Simulation summary

compound; symmetry; system; functional; work function Φ [eV]
NbCoGe; P63mc; (11-20) surface, 8.0 Å film; r2SCAN-L; 4.4